When W6Co5Al2 [#12] is calculated with r²SCAN (remark: the magnetic order is undecided), the magnetization M is 0.11 μ_B/atom.
When barium monoferrite [#182] (transition: Néel) is calculated with HSE06 fit to orders, the MFA antiferromagnetic ordering temperature T_N by total-energy mapping with the HSE06 hybrid functional is 1372 K, the paramagnetic Curie temperature θp by energy-mapping analysis with HSE06 is -1414 K, the magnon bandwidth W from a fit to HSE06 energies of magnetic configurations is 141 meV and the spin-wave velocity (HSE06, total-energy mapping) is 45.3 km s⁻¹.
When Fr2Nd2MgCdPo6 [#11] is calculated with HSE (remark: 4f levels left out), the calculated energy gap is 1.75 eV.
We ran r²SCAN+U on BaMnTaO5 [P4/mmm] and found that its magnetization M is 0.00 μ_B/atom.